First-principles data

[BEEF-vdW] Au8Cu (I4/mmm), (001) surface, 7.9 Å film (remark: doubtful: it includes the strain energy of another functional's geometry): surface energy per unit area = 0.9 J/m^2
[r2SCAN+rVV10] orthorhombic zirconium cobalt silicide (ZrCoSi) (Pnma), (100) facet, 6.4 Å thick film: surface energy per unit area = 2.6 J/m^2
[rev-vdW-DF2] orthorhombic Ag2CaGeS4(100) surface (I222), 10.2 Å thick film (remark: doubtful: it includes the strain energy of another functional's geometry): surface energy per unit area = 0.4 J/m^2
[HISS] monoclinic Fe3Ir8 intermetallic (C2/m), (100) facet, 4.1 Å thick film (remark: doubtful: it includes the strain energy of another functional's geometry): surface energy per unit area = 3.1 J/m^2